Calculated properties

Calculations on a neutral Li-on-Cr antisite defect in LiCrTiO4 (lithium chromium titanium oxide) [Imma] (supercell size: 28 atoms) with PBEsol yield an average outward breathing displacement of the defect's nearest neighbours of 0.104 Å and a maximum host-atom displacement of 0.146 Å.

Calculations on a neutral vacant Se site (next to 3 Cr) in WCrSe4 (tungsten chromium selenide) [P-6m2] (supercell size: 24 atoms) with rev-vdW-DF2 (remark: doubtful) yield an average outward breathing displacement of the defect's nearest neighbours of 0.177 Å and a maximum host-atom displacement of 0.264 Å.

Calculations on a neutral Ni vacancy in CoNiCuAl [I-4m2] (32-atom cell) with PBEsol yield an average outward breathing displacement of the defect's nearest neighbours of -0.013 Å and a maximum host-atom displacement of 0.038 Å.

With PBEsol, we obtain for a neutral vacant Te site in PbSnSTe [R3m] (supercell size: 28 atoms) an average outward breathing displacement of the defect's nearest neighbours of -0.151 Å and a maximum host-atom displacement of 0.472 Å.

With PBEsol, we obtain for a neutral vacant Na site in O3-NaRhO2 (-3% biaxial strain in the (0001) plane, 28-atom supercell) an average outward breathing displacement of the defect's nearest neighbours of 0.044 Å and a maximum host-atom displacement of 0.091 Å.

Calculations on a neutral Nb-on-Ti antisite in TiTaNbC3 [P3m1] (24-atom cell) with PBE yield an average outward breathing displacement of the defect's nearest neighbours of 0.018 Å and a maximum host-atom displacement of 0.020 Å.

With PBE, we obtain for a neutral vacant Zr site in ZrNbN2 (zirconium niobium nitride) [P-3m1] (supercell size: 32 atoms) an average outward breathing displacement of the defect's nearest neighbours of 0.062 Å and a maximum host-atom displacement of 0.071 Å.

Calculations on a neutral I-on-Se antisite defect in SbSeI [Pnma] (supercell size: 24 atoms) with PBE+D3(BJ) yield an average outward breathing displacement of the defect's nearest neighbours of 0.194 Å and a maximum host-atom displacement of 0.351 Å.

Calculations on a neutral Cu-on-Ge antisite defect in Cu3Ge (copper germanide) [P-6m2] (supercell size: 36 atoms) with PBEsol yield an average outward breathing displacement of the defect's nearest neighbours of -0.044 Å and a maximum host-atom displacement of 0.074 Å.

Calculations on a neutral vacant Ga site (site 5 of 5) in InGa5PAs5 [P3m1] (supercell size: 36 atoms) with PBEsol yield an average outward breathing displacement of the defect's nearest neighbours of -0.561 Å and a maximum host-atom displacement of 2.060 Å.

With PBEsol, we obtain for a neutral vacant W site in WP (tungsten phosphide) [P-6m2] (supercell size: 36 atoms) an average outward breathing displacement of the defect's nearest neighbours of -0.068 Å and a maximum host-atom displacement of 0.072 Å.

With PBEsol, we obtain for a neutral P vacancy (next to 2 P and 2 Ta) in TaP4 [C2/c] (30-atom cell) an average outward breathing displacement of the defect's nearest neighbours of -0.080 Å and a maximum host-atom displacement of 0.263 Å.